[RPBE on rescaled rev-vdW-DF2 geometries] As in place of one Rh atom in the top plane of the Rh(100) surface (remark: the same calculation in rev-vdW-DF2 missed its lab check on pure metals): substitution energy (As taken from gaseous AsH3 minus 3/2 H2, Rh returned to solid Rh) = -1.88 eV, segregation energy (from the like site 3.7 Å deep, negative if this site is favored) = -1.51 eV
[BEEF-vdW on rescaled rev-vdW-DF2 geometries] one Ti atom filling a monovacancy 3.1 Å beneath the W(100) surface (remark: the same calculation in rev-vdW-DF2 missed its lab check on pure metals): substitution energy (Ti taken from solid Ti, W returned to solid W) = -0.71 eV, segregation energy (from the like site 4.6 Å deep, negative if this site is favored) = -0.28 eV
[rev-vdW-DF2] substitutional Mo at the Ru site 1.3 Å below the Al-terminated RuAl(100) surface (remark: this method missed its lab check on pure metals): substitution energy (Mo taken from solid Mo, Ru returned to solid Ru) = 1.74 eV, segregation energy (from the like site 4.3 Å deep, negative if this site is favored) = 0.67 eV
[BEEF-vdW on rescaled rev-vdW-DF2 geometries] substitutional As at the Co site 0.7 Å below the Si-terminated CoSi2(111) surface, As moves off-site on relaxation (remark: the same calculation in rev-vdW-DF2 missed its lab check on pure metals; the thin clean slab is slightly more stable with its upper planes slid): substitution energy (As taken from gaseous AsH3 minus 3/2 H2, Co returned to ferromagnetic solid Co) = 0.24 eV, segregation energy (from the like site 3.8 Å deep, negative if this site is favored) = -1.39 eV
[RPBE on rescaled rev-vdW-DF2 geometries] single Ru-for-Si substitution 2.3 Å deep in the Mo/Si-terminated (110) slab of tetragonal MoSi2 (remark: the same calculation in rev-vdW-DF2 missed its lab check on pure metals): substitution energy (Ru taken from solid Ru, Si returned to solid Si) = 2.30 eV, segregation energy (from the like site 4.5 Å deep, negative if this site is favored) = -0.77 eV
[r²SCAN+rVV10 on rescaled rev-vdW-DF2 geometries] one Ru atom filling a monovacancy 2.5 Å beneath the Cu(110) surface (remark: the same calculation in rev-vdW-DF2 missed its lab check on pure metals): substitution energy (Ru taken from solid Ru, Cu returned to solid Cu) = 1.17 eV, segregation energy (from the like site 3.7 Å deep, negative if this site is favored) = 0.22 eV
[RPBE on rescaled rev-vdW-DF2 geometries] one Br atom filling a single Al vacancy 2.2 Å beneath the Al/Rh-terminated (110) facet of RhAl (remark: the same calculation in rev-vdW-DF2 missed its lab check on pure metals): substitution energy (Br taken from gaseous HBr minus ½ H2, Al returned to solid Al) = 5.90 eV, segregation energy (from the like site 4.3 Å deep, negative if this site is favored) = -0.50 eV
[rev-vdW-DF2] one Hf atom filling a single Al vacancy 2.1 Å beneath the Al/Co-terminated (110) facet of CoAl (remark: this method missed its lab check on pure metals): substitution energy (Hf taken from solid Hf, Al returned to solid Al) = 0.27 eV, segregation energy (from the like site 4.1 Å deep, negative if this site is favored) = -0.24 eV
[BEEF-vdW on rescaled rev-vdW-DF2 geometries] In substituting for one Si atom at a depth of 4.4 Å in Si-terminated C54 TiSi2(111), indexed with a < b < c (remark: the same calculation in rev-vdW-DF2 missed its lab check on pure metals; the clean surface is partly reconstructed): substitution energy (In taken from gaseous InH3 minus 3/2 H2, Si returned to solid Si) = -0.14 eV
[rev-vdW-DF2] B in place of one Ni atom 3.3 Å below the Ni/Si-terminated NiSi(010) surface, axes b < a < c (remark: this method missed its lab check on pure metals; metastable, as the impurity lies lower away from the site): substitution energy (B taken from gaseous BH3 minus 3/2 H2, Ni returned to ferromagnetic solid Ni) = 1.67 eV, segregation energy (from the like site 5.0 Å deep, negative if this site is favored) = -0.11 eV
[RPBE on rescaled rev-vdW-DF2 geometries] substitutional N at a lattice site 0.7 Å below the stepped Ir(211) surface, N moves off-site on relaxation (remark: the same calculation in rev-vdW-DF2 missed its lab check on pure metals; metastable, as the impurity lies over 1 eV lower away from the site): substitution energy (N taken from gaseous NH3 minus 3/2 H2, Ir returned to solid Ir) = 2.65 eV, segregation energy (from the like site 4.6 Å deep, negative if this site is favored) = -2.10 eV
[RPBE on rescaled rev-vdW-DF2 geometries] Mg substituting for one W atom at a depth of 3.1 Å in Si-terminated tetragonal WSi2(112) (remark: the same calculation in rev-vdW-DF2 missed its lab check on pure metals): substitution energy (Mg taken from solid Mg, W returned to solid W) = 2.03 eV, segregation energy (from the like site 5.1 Å deep, negative if this site is favored) = -0.22 eV
[r²SCAN+rVV10 on rescaled rev-vdW-DF2 geometries] B in place of one Ti atom 4.2 Å below the TiN(100) surface, B relaxes off the site (remark: the same calculation in rev-vdW-DF2 missed its lab check on pure metals; run without spin, though it may be magnetic): substitution energy (B taken from gaseous BH3 minus 3/2 H2, Ti returned to solid Ti) = 3.39 eV
[r2SCAN] Ir atom occupying an W site in amorphous W4N, mean of the per-site values (remark: not checked against measurements; a learned potential made the glass): substitution energy (against bulk Ir and bulk W) = -0.43 eV
[BEEF-vdW on rescaled rev-vdW-DF2 geometries] substitutional Sn at the Pt site 4.0 Å below the Si-terminated PtSi(011) surface, c > a > b cell setting (remark: the same calculation in rev-vdW-DF2 missed its lab check on pure metals; metastable, as a structure with a displaced host atom lies lower): substitution energy (Sn taken from solid α-Sn, Pt returned to solid Pt) = 3.75 eV
[PBEsol on r²SCAN geometries] Rh atom occupying an Ta site in amorphous TaN, mean of the per-site values (remark: not checked against measurements; a learned potential made the glass): substitution energy (against bulk Rh and bulk Ta) = 2.20 eV
[RPBE on rescaled rev-vdW-DF2 geometries] substitutional C at the Ni site 4.3 Å below the Al-terminated NiAl(100) surface, C moves off-site on relaxation (remark: the same calculation in rev-vdW-DF2 missed its lab check on pure metals; the clean slab may be magnetic; run without spin, though it may be magnetic): substitution energy (C taken from gaseous CH4 minus 2 H2, Ni returned to ferromagnetic solid Ni) = 4.87 eV
[r²SCAN+rVV10 on rescaled rev-vdW-DF2 geometries] O in place of one Si atom 1.9 Å below the Si-terminated TaSi2(10-12) surface, O relaxes off the site (remark: the same calculation in rev-vdW-DF2 missed its lab check on pure metals): substitution energy (O taken from gaseous H2O minus H2, Si returned to solid Si) = 1.48 eV, segregation energy (from the like site 4.2 Å deep, negative if this site is favored) = -1.22 eV
[rev-vdW-DF2] Ag in place of one Co atom 0.9 Å below the Co/Si-terminated CoSi(100) surface, Ag relaxes off the site (remark: this method missed its lab check on pure metals; the clean slab may be magnetic): substitution energy (Ag taken from solid Ag, Co returned to ferromagnetic solid Co) = 1.25 eV
[BEEF-vdW on rescaled rev-vdW-DF2 geometries] Ru in place of one Mo atom 4.0 Å below the stepped Mo(321) surface (remark: the same calculation in rev-vdW-DF2 missed its lab check on pure metals): substitution energy (Ru taken from solid Ru, Mo returned to solid Mo) = 0.50 eV
[RPBE on r²SCAN geometries] Ir atom occupying an Ti site in amorphous Ti42C17N41, mean of the per-site values (remark: not checked against measurements; a learned potential made the glass): substitution energy (against bulk Ir and bulk Ti) = 3.82 eV
[BEEF-vdW on rescaled rev-vdW-DF2 geometries] Si-terminated NiSi2(111) with one Si atom in the surface plane replaced by As (remark: the same calculation in rev-vdW-DF2 missed its lab check on pure metals): substitution energy (As taken from gaseous AsH3 minus 3/2 H2, Si returned to solid Si) = -1.01 eV, segregation energy (from the like site 4.6 Å deep, negative if this site is favored) = -1.13 eV
[BEEF-vdW on rescaled rev-vdW-DF2 geometries] Si-terminated NbSi2(10-12) surface with one Si atom at 4.1 Å depth replaced by Ni (remark: the same calculation in rev-vdW-DF2 missed its lab check on pure metals): substitution energy (Ni taken from ferromagnetic solid Ni, Si returned to solid Si) = 1.30 eV
[r²SCAN+rVV10 on rescaled rev-vdW-DF2 geometries] Al in place of one Zr atom 4.3 Å below the Si-terminated ZrSi2(021) surface, axes c < a < b (remark: the same calculation in rev-vdW-DF2 missed its lab check on pure metals): substitution energy (Al taken from solid Al, Zr returned to solid Zr) = 4.21 eV
[BEEF-vdW on rescaled rev-vdW-DF2 geometries] Zn in place of one Ru atom in the top plane of the Ru(0001) surface (remark: the same calculation in rev-vdW-DF2 missed its lab check on pure metals): substitution energy (Zn taken from solid Zn, Ru returned to solid Ru) = -0.85 eV, segregation energy (from the like site 4.2 Å deep, negative if this site is favored) = -1.26 eV
[RPBE on rescaled rev-vdW-DF2 geometries] Al-terminated Al3Ti(110) surface with one Al atom at 4.0 Å depth replaced by Cl (remark: the same calculation in rev-vdW-DF2 missed its lab check on pure metals): substitution energy (Cl taken from gaseous HCl minus ½ H2, Al returned to solid Al) = 2.16 eV
[RPBE on rescaled rev-vdW-DF2 geometries] bromine replacing one aluminum atom in the outermost layer of the (111) surface of Al3Sc terminated by aluminum and scandium, Br moves off-site on relaxation (remark: the same calculation in rev-vdW-DF2 missed its lab check on pure metals; metastable, as the impurity lies lower away from the site): substitution energy (Br taken from gaseous HBr minus ½ H2, Al returned to solid Al) = -0.24 eV, segregation energy (from the like site 4.9 Å deep, negative if this site is favored) = -2.44 eV
[rev-vdW-DF2] one Si atom filling a monovacancy 1.9 Å beneath the Pd(100) surface (remark: this method missed its lab check on pure metals): substitution energy (Si taken from solid Si, Pd returned to solid Pd) = -2.06 eV, segregation energy (from the like site 3.9 Å deep, negative if this site is favored) = -0.07 eV
[BEEF-vdW on rescaled rev-vdW-DF2 geometries] substitutional In at the Ir site 0.6 Å below the Si-terminated IrSi(011) surface, b < a < c setting, In relaxes off-site (remark: the same calculation in rev-vdW-DF2 missed its lab check on pure metals): substitution energy (In taken from gaseous InH3 minus 3/2 H2, Ir returned to solid Ir) = -1.50 eV
[BEEF-vdW on rescaled rev-vdW-DF2 geometries] substitutional S at a lattice site 4.0 Å below the ferromagnetic Ni(111) surface (remark: the same calculation in rev-vdW-DF2 missed its lab check on pure metals): substitution energy (S taken from gaseous H2S minus H2, Ni returned to ferromagnetic solid Ni) = 0.60 eV
[rev-vdW-DF2] one carbon atom incorporated in MnP-type RhSi at the silicon lattice site 1.4 Å below the (011) surface terminated by silicon, b < a < c setting, C relaxes off-site (remark: this method missed its lab check on pure metals): substitution energy (C taken from gaseous CH4 minus 2 H2, Si returned to solid Si) = 4.64 eV, segregation energy (from the like site 4.2 Å deep, negative if this site is favored) = -0.25 eV
[rev-vdW-DF2] Al-terminated Al3Ta(110) surface with one Al atom at 5.3 Å depth replaced by Zn (remark: this method missed its lab check on pure metals): substitution energy (Zn taken from solid Zn, Al returned to solid Al) = 0.41 eV